DFT results

| Crystal | System | Method | Remark | Layer-resolved ECoN averaged over both slab faces, cation layer 1 from the surface | Layer-resolved ECoN averaged over both slab faces, cation layer 2 from the surface | Layer-resolved ECoN averaged over both slab faces, cation layer 3 from the surface |
|---|---|---|---|---|---|---|
| freestanding HfO₂ membrane with (1̄11) faces and 5 cation layers, derived from the monoclinic P21/c polymorph | O adatoms bound as peroxide, 4 per 44 Å² on each surface | r²SCAN+rVV10 | not checked against measurements | 7.5 | 6.8 | 6.8 |
| a free-standing (100) film of 6 cation layers cut from antipolar orthorhombic (Pbca) ZrO2 | indexed on a 10.1 × 5.3 × 5.1 Å cell, with 2 × (O replaced by NH) on each face per 27 Å² cell | r²SCAN+rVV10 | not checked against measurements | 5.7 | 6.7 | 6.9 |